N2 adsorbed on Ir(111) precovered with 2.5 Me-amd per nm², 1.61 nm² cell, Me-amd: N,N'-dimethylacetamidinate
functional: rev-vdW-DF2
minimum bond length from adsorbed-species nitrogen to surface iridium: 1.89 angstrom
d(N–N) in the adsorbate: 1.13 angstrom